Computed values

Formula, Symmetry, Method, Mean atomic volume [Å3/atom]
ordered In0.8Al0.2Sb, "I-4m2, No. 119", r2SCAN meta-GGA, 34.0
ZnCdHgS3, "Cc, No. 9", DFT (PBEsol), 22.9